Ag4TeSe5 (I4/m), (110) surface, 6.2 Å film by DFT-HSE06 -> workfunction 5.5 eV